First-principles data

crystal, symmetry, case, functional, remark, net moment [μB per atom], expt.
RuOF, P3m1, -, rVV10, -, 0.32, -
V3S2Se4, P-3m1, lattice fixed to that of Sn3S2Se4, optB88-vdW, -, 0.38, -
MoFeCoPb, F-43m, on the lattice of CrFeCoPb, r²SCAN-L, -, 0.75, -
Na2MoF5, P4/mmm, -, HSE06, not the ground state, 0.38, -
PtRhCu2, Fm-3m, -, WC, -, 0.16, -
V4SiS8, F-43m, -, LDA, -, 0.01, -
MnAu2, I4/mmm, -, SCAN+rVV10, -, 1.38, "saturation moment per atom 1.16 μB (tetragonal, in a saturating field, field-induced ferromagnetic state, extrapolated to infinite field and 0 K, magnetization)"
WNbFe, Imma, -, HISS, -, 0.76, -